Computed values

With PBE+D4, we obtain for In2PN (P-4m2) a computed band gap of 0.00 eV.
Calculations on the (001) surface of MnRuP2 (P21/m) (6.0 Å film) with DFT-PBEsol (remark: doubtful) yield a mean distance to the nearest neighbour of 2.269 Å, a distance between the film's outermost nuclei of 5.239 Å and a shortest distance between two atoms of 2.236 Å.
With r2SCAN+D3(BJ), we obtain for a two-dimensional crystal of 1T-S2Sn (2 monolayers) an ionization energy of 7.05 eV. In the lab, S2Sn (P-3m1) shows an ionisation energy of 6.44 eV (single crystal, 300 K, slight surface contamination, possible band bending, XPS).
Calculations on S_Se (next to 3 W) in Se4TaW (P-6m2, No. 187) (1 out of 16) with PBE+D3(BJ) yield a lattice constant a of 3.344 Å, a lattice constant c of 12.67 Å, a mean distance from the doped site to its 3 nearest neighbours of 2.423 Å and a change in volume per atom of -0.713 %.